Sr3Ga2N4 (Pnna): theory against experiment

### Density
| source | value | notes |
|---|---|---|
| r²SCAN | 5.24 g/cm³ | calculated |
| r2SCAN+rVV10 | 5.3 g/cm³ | calculated |
| HSE06 | 5.25 g/cm³ | calculated |
| measured | 5.204 g/cm³ | orthorhombic, X-ray density |